DFT results

| Formula | Space group | System | Method | Remark | Result | measured |
|---|---|---|---|---|---|---|
| tetragonal MgNi8 | I4/mmm, #139 | - | SCAN+rVV10 | - | magnetization M 0.54 μ_B/atom | - |
| LaNbO4 | I41/amd | - | SevenNet-l3i5+D3(BJ) (machine-learned potential) | - | E_form -3.05 eV atom⁻¹ | - |
| monoclinic O7PdY4 | C2/m, #12 | - | DFT-PBEsol | - | average distance from the Y site to its first coordination shell 2.417 Å | - |
| trigonal Al3As2InP2 | P3m1, #156 | uniaxially strained by -1.5% along [11-20] | DFT-PBEsol | - | hole effective mass mh* harmonically averaged over directions 0.301 m_e; elastic strain energy 1.756 meV atom⁻¹; uniaxial tensile stress (negative in compression) -1.600 GPa | - |
| Ca2LuPd7P3 | I-4m2 | - | BLYP | - | D(E) averaged from about 0.4 eV below to about 0.4 eV above EF 0.359 states/eV per atom | - |
| hexagonal AlNbTa | P6_3/mmc, #194 | - | mBEEF | - | D(E) averaged from about 0.2 eV below to about 0.2 eV above EF 0.654 states/eV per atom | - |
| D03-ordered AlFe3 | - | +2% (111) biaxial strain | SCAN+rVV10 | - | magnetization M 1.85 μ_B/atom | unstrained AlFe3 (Fm-3m): saturation moment per atom 1.3 μB |
| tetragonal Ir2NpSi2 | P4/nmm, #129 | +2.25% strain along the [001] axis, no transverse cell relaxation | PET-OMat-S (machine-learned potential) | not the ground state | frequency of the lowest Γ-point optical mode (negative values denote imaginary frequencies) 60.37 cm-1 | - |
| triclinic As2Mg2O7 | P-1, #2 | - | DFT (LDA) | doubtful: it includes the strain energy of another functional's geometry | E_form -2.11 eV atom⁻¹ | - |
| tetragonal Ge2Mo5Ti | P-4m2, #115 | P = 4 GPa | r²SCAN-L | - | D(E) averaged from about 0.2 eV below to about 0.2 eV above EF 0.467 states/eV per atom | - |
| monoclinic Cd2HgS4Zn | Pm, #6 | - | DFT-PBEsol | - | conduction-band effective mass 0.10 m_e | - |
| trigonal Ba3O2P2Te6 | P-3m1, #164 | - | r²SCAN-L | - | calculated bandgap 0.00 eV | - |
| monoclinic AsBaFMgO4 | C2/c, #15 | - | hybrid DFT (HSE06) | - | calculated bandgap 5.89 eV | - |
| rhombohedral Cl6LiNb | R-3, #148 | - | DFT-PBEsol | doubtful | νH 0.203; longitudinal wave velocity of the polycrystalline aggregate 3.172 km/s; Debye temperature derived from elastic moduli 223.2 K | - |
| trigonal HfMgN2 | P3m1, #156 | - | DFT (r2SCAN) | - | C33 375.9 GPa; C44 35.00 GPa; νH 0.318; longitudinal wave velocity of the polycrystalline aggregate 6.073 km/s; vt (polycrystal) 3.138 km/s; Debye temperature derived from elastic moduli 451.6 K | - |
| rhombohedral S6SnTaTi | R3, #146 | under biaxial strain of +1.6% in the (0001) plane, other dimensions fixed | HSE06+D3(BJ) | - | calculated bandgap 0.00 eV | - |